GaTaTe4 [#10], ultrathin sheet, thickness of 3 layers
functional: PBE+D3(BJ)
work function: 4.88 eV

CaAlSi, slab model of the (11-20) surface, slab thickness of about 10 Å, surface indexed in the ordered cell
functional: DFT (PBEsol)
work function: 4.12 eV

HfTiSi4 [Amm2], (010) surface, 3.6 Å film
functional: DFT (PBE)
work function: 4.52 eV

TiNbRu2 (1 1 0) [#123], thickness t = 8.6 Å
functional: DFT (PBEsol)
work function: 4.54 eV

nickel monosilicide, slab model of the (001) surface, thickness ~8 Å, Pt replacing the outermost Ni atoms
functional: r2SCAN+SOC
work function: 4.76 eV

Au2Ag (0001) [#164], thickness t = 7.0 Å
functional: r2SCAN meta-GGA
remark: doubtful
work function: 5.02 eV

cubic magnesium stannide (1 1 0), thickness t = 7.1 Å
functional: PBE+D3(BJ)
work function: 4.11 eV

LuThAl6 [P-6m2], (11-20) surface, 15.7 Å film
functional: r2SCAN+D3(BJ)-ATM
work function: 3.79 eV